DFT results

HZO (space group Pc, monoclinic), lanthanum substitutional on zirconium, polar orthorhombic phase, Hf and Zr in alternate (001) planes, charge +1, spin 1, about C1 symmetry, nucleus: Hf with 7 O at 2.02 to 2.27 Å, 7.73 Å from the atom with the most spin | DFT-HSE06 (remark: a lower, rearranged state exists; the defect's images may have set the spin's place) | atomic spin population (Voronoi partitioning) 0.008 electrons | p contribution to the site's PAW-sphere spin magnetisation 0.003 electrons | atomic d spin population ρ$_d$ (PAW sphere) 0.003 electrons
reduced-density amorphous InGaZnO$_4$ (ρ = 5.53 g cm⁻³), Zn atom (bonded to 4 O at 1.94 to 2.00 Å), quenched structure 1, no defects | DFT-r2SCAN (remark: such values missed their lab check; a learned potential made the glass) | C_Q (e²qQ/h) of ⁶⁷Zn 14.7 MHz | quadrupolar asymmetry parameter η$_Q$ 0.76
reaction Ru(CH2CHCHCH2)(PhEt)(g) + H2(g) → Ru(s) + PhEt(g) + 2 C2H4(g), PhEt: ethylbenzene | ωB97M-V with measured sublimation enthalpies (remark: this method missed its lab check) | ΔH$_r$ at 298 K -1.21 eV
alpha-quartz silica, boron substitutional on silicon complexed with a missing oxygen atom, charge 0, C1 symmetry, local vibrational mode: the 3rd highest of 4, in a phonon gap | DFT-r2SCAN (remark: its lab check passed, but had no case like this) | isotopic shift Δν in the harmonic approximation (¹⁰B relative to ¹¹B at the B atom of the defect) 7.2 1/cm
reaction Rh(acac)(cod)(g) + 63/4 O2(g) → Rh(s) + 11 CO2(g) + 2 CO(g) + 19/2 H2O(g), acac: acetylacetonate, cod: 1,5-cyclooctadiene | rev-vdW-DF2 (remark: this method missed its lab check, putting depositions too far uphill) | electronic energy change of the reaction, ΔE -62.62 eV | Gibbs reaction energy at 200 °C, all gases at 1 bar each -66.48 eV | Gibbs reaction energy at 300 °C, all gases at 1 bar each -67.31 eV | Gibbs reaction energy at 400 °C, all gases at 1 bar each -68.15 eV
hydroxylated α-Al$_2$O$_3$(0001) with 15.3 bridging OH/nm², reaction O-H* + O-SiH2(NHtBu)* → (O)2SiH2* + tBuNH2 (later ligand exchange; following O-H* + SiH2(NHtBu)2 → O-SiH2(NHtBu)* + tBuNH2; the grafted Si is bonded to one O of the surface), lateral cell area of 1.37 nm² | r2SCAN+rVV10 (remark: not checked against measurements) | E$_{rxn}$ to the isolated products, best site sampled 0.52 eV
calcium monosilicide (space group Cmcm, orthorhombic), random vacancies on the Si sublattice, concentration 12% on the silicon sublattice, 6.2 per 100 sites overall | DFT-PBEsol | mass per unit volume 2.32 g cm⁻³ | volume change relative to the perfect crystal with the same number of lattice sites (uncertainty at least 0.5 percentage points) 0.4 %
gallium nitride, diffusion of nitrogen-site phosphorus via nitrogen vacancies, path: the lowest for long-range travel, charge +1 | DD-r2SCAN (remark: not checked against measurements) | migration barrier 4.68 eV
substitution equilibrium [Ge(OH)$_6$]²⁻ + H$_3$PO$_4$ ⇄ [Ge(HPO$_4$)(OH)$_4$]²⁻ + 2 H$_2$O in aqueous medium, ligand, in any protonation state: phosphate | ωB97M-V/SMD//B3LYP-D4 with no outer waters (remark: not checked against measurements, and ωB97M-V/SMD's mean absolute error on binding constants is 8.1 log units) | log K value for the reaction at 25 °C 23.2 | standard Gibbs free energy of reaction at 25 °C -132.3 kJ mol⁻¹
amorphous multicomponent oxide with In, Ga and Zn cations in a mole ratio of 1:3:6, Ga atom (bonded to 4 O at 1.80 to 1.89 Å) (the higher in coupling of 2 such), quenched structure 2, no defects | r2SCAN with semicore states (remark: such values missed their lab check; a learned potential made the glass) | NQCC C_Q for Ga-71 25.0 MHz
amorphous HfO2 with 6.7 OH per nm², reaction Hf(NMe2)4 → HfC8H24N4(H)* (in which the surface's O-H bond parts, with what it took from the surface in brackets; Hf(NMe2)4 = tetrakis(dimethylamido)hafnium) at a full inhibitor layer of methanesulfonic acid (bound by MeSO3H + OH* → CH3SO3* + H2O; 4.2 per nm²), 1.19 nm² cell | r2SCAN+rVV10 (remark: one patch of a glass that a learned potential made; other bonds change too) | N–H distance between the reacting atoms in the transition state 1.37 Å | O–H distance between the reacting atoms in the transition state 1.22 Å
single Ir atom on freestanding monolayer h-BN with a tetravacancy (one N and its three nearest neighbours missing) | rev-vdW-DF2 on r2SCAN+rVV10 geometries (remark: the same calculation in r2SCAN+rVV10 missed its lab check) | adsorption energy at the most stable site, relative to the isolated atom (positive = bound) 7.95 eV | relative energy of the deepest site (zero: adatom on pristine sheet) -6.96 eV